Calculated properties

a random bcc W0.833Re0.167 alloy was studied in r2SCAN, where its average Bader charge of Re equals -0.59 e and its average Bader charge of W equals 0.12 e.